formula; space group; method; result
BaZnO2; P3121; r2SCAN meta-GGA; "density 5.79 g/cm3; energy relative to the most stable decomposition products -11 meV per atom; cohesive energy per atom 4.54 eV atom⁻¹"
SrAu5; P6/mmm, hexagonal; r2SCAN meta-GGA; "density 13.92 g/cm3; energy relative to the most stable decomposition products -36 meV per atom; cohesive energy per atom 3.64 eV atom⁻¹; total density of states (TDOS) at EF 0.34 per eV per atom"
Ag2ZrF7; C2/c; r2SCAN+rVV10; "density 6.25 g/cm3; energy relative to the most stable decomposition products 5 meV per atom; cohesive energy per atom 4.55 eV atom⁻¹"
Gd3WO6(BO3); P63; r2SCAN meta-GGA; "density 7.84 g/cm3; energy relative to the most stable decomposition products -4 meV per atom; cohesive energy per atom 6.97 eV atom⁻¹"
TaZn3; Pm-3m, cubic; DFT (PBEsol); "density 10.82 g/cm3; energy relative to the most stable decomposition products 6 meV per atom; total density of states (TDOS) at EF 0.30 per eV per atom"
CdInSbTe; Pmm2, orthorhombic; r2SCAN+rVV10; "density 5.66 g/cm3; cohesive energy per atom 2.61 eV atom⁻¹"
GdCo4B; P6/mmm, hexagonal; r2SCAN meta-GGA; "density 8.99 g/cm3; energy relative to the most stable decomposition products 44 meV per atom; cohesive energy per atom 5.05 eV atom⁻¹; total density of states (TDOS) at EF 0.57 per eV per atom"
Cu2CdGeTe2Se2; Fmm2, orthorhombic; r2SCAN+rVV10; "density 5.93 g/cm3; energy relative to the most stable decomposition products 30 meV per atom; cohesive energy per atom 3.29 eV atom⁻¹"